DFT results

Crystal & Space group & System & Method & Remark & Result \\
\hline
HfCrAlC & P$\bar{6}$m2 & - & PBEsol+DMFT & - & largest persistent d-electron local moment in the paramagnet 1.011 Bohr magnetons; maximum short-time (τ = 0) d-shell moment 2.196 Bohr magnetons \\
Cu$_{2}$InAlSe$_{4}$ & I$\bar{4}$2m & - & DFT (PBEsol) & - & volume 22.7 Å^3/atom \\
Sc$_{2}$PdAg (110) surface & P4/mmm & 11.7 Å thick layer & DFT-LDA & doubtful: the k-mesh, or the interpolation on it, may be too coarse & DOS within ~0.2 eV of E$_{F}$ 0.889 states/eV per atom \\
CaMg$_{5}$P$_{4}$ & P$\bar{3}$m1 & - & PET-MAD-S 1.6+D3(BJ) (machine-learned potential) & - & volume 20.0 Å^3/atom \\
CaMgSc$_{2}$Zn$_{4}$ & R$\bar{3}$m & - & DFT (PBEsol) & - & DOS within ~0.2 eV of E$_{F}$ 0.559 states/eV per atom; Voigt–Reuss–Hill shear modulus 33.87 GPa; aggregate Young's modulus Y (VRH) 86.01 GPa; elastic stiffness coefficient c$_{11}$ 124.2 GPa; elastic stiffness coefficient c$_{12}$ 36.86 GPa; elastic stiffness coefficient c$_{13}$ 36.50 GPa \\
Ta$_{5}$VN$_{10}$ & Amm2 & - & HSE06 hybrid DFT & - & calculated band gap 1.26 eV \\
LaBiFe$_{2}$O$_{6}$ & R32 & - & DFT (PBEsol) & - & total magnetic moment per atom 0.60 μB/atom \\
Ir$_{2}$PtNiAl$_{4}$ (110) surface & P4mm & 10.4 Å thick layer & r2SCAN meta-GGA & - & average nearest-neighbor distance 2.516 Å; extent of the slab's atomic coordinates along the surface normal 8.719 Å; separation of the closest pair of atoms 2.401 Å \\
TiIr$_{2}$In (110) surface & P4/mmm & 10.5 Å thick layer & r2SCAN meta-GGA & - & surface energy σ 1.92 J/m² \\
ZnIn2TiO6 & R3 & neutral O interstitial, 40-atom cell, from the pure elements & DFT (PBEsol) & - & formation enthalpy 1.28 eV \\
Sr$_{2}$Zn$_{3}$O$_{5}$ & - & thin film exposing the (010) face, thickness ≈ 8 Å, indices referred to the ordered cell, Mg substituted for the outermost Zn & sX-LDA & - & calculated band gap 3.13 eV \\
Y$_{3}$ScIn$_{4}$ (110) surface & P4/mmm & 7.7 Å thick layer & HSE12s & - & DOS within ~0.2 eV of E$_{F}$ 0.829 states/eV per atom \\
Al5P4As & Cm & - & r2SCAN meta-GGA & - & a-axis lattice constant 12.94 Å; cell parameter along the b axis 3.902 Å; c lattice constant 9.556 Å \\
NiZn$_{2}$Al$_{6}$ (10$\bar{1}$0) surface & P$\bar{6}$2m & 6.0 Å thick layer & HSE06 hybrid DFT & - & work function Φ 4.50 eV \\
Rh$_{3}$GeBi$_{2}$ (100) surface & Cmc2$_{1}$ & 5.8 Å thick layer & r2SCAN meta-GGA & - & average nearest-neighbor distance 2.526 Å; extent of the slab's atomic coordinates along the surface normal 4.104 Å; separation of the closest pair of atoms 2.447 Å \\
TaNb$_{2}$Ge$_{6}$ (001) surface & C222 & 20.2 Å thick layer & r2SCAN meta-GGA & - & work function Φ 4.32 eV \\
KHS & Cmcm & substitutional P on the S site (P$_{S}$), 1 out of 8 & BEEF-vdW & - & energy of substitution 2.64 eV \\
Bi$_{3}$S$_{4}$ & R$\bar{3}$m & ultrathin sheet, thickness 1 layer & HSEsol & - & calculated band gap 0.00 eV \\
AgIrAu$_{10}$ & P$\bar{1}$ & - & HSE06 hybrid DFT & - & DOS within ~0.4 eV of E$_{F}$ 0.280 states/eV per atom \\
Sc$_{3}$TlB & R$\bar{3}$m & substitutional Se on the B site (Se$_{B}$), 1 out of 7 & r2SCAN meta-GGA & - & a-axis lattice constant 6.667 Å; c lattice constant 8.164 Å; average distance from the dopant site to its 6 nearest neighbors 2.545 Å; ΔV/V (per-atom volumes) 2.596 % \\
Ca$_{2}$Rh$_{3}$AgO$_{8}$ & R3m & neutral Ca vacancy defect (Vac$_{Ca}$) (6-fold site), 56-atom simulation cell & TM & doubtful: the moment doesn't fit the electron count, so bands are partly filled on this k-mesh & total magnetization of the cell 1.587 Bohr magnetons; largest on-site spin moment 0.197 Bohr magnetons \\
NaLiV$_{2}$Se$_{3}$S & C2/m & - & r2SCAN meta-GGA & - & calculated band gap 0.34 eV \\
Hf$_{3}$Zr$_{2}$CN$_{4}$ & C2/m & neutral C on the N site (C$_{N}$) (next to 6 Hf), 30-atom supercell, elemental reference states & DFT (PBEsol) & - & formation enthalpy 1.35 eV \\
Cu3Au-type PtNi$_{3}$ & - & - & DFT (PBEsol) & doubtful: the average over energy may be far from the value at the Fermi level itself, and can even change the other way & spin polarisation near the Fermi level -50.38 % \\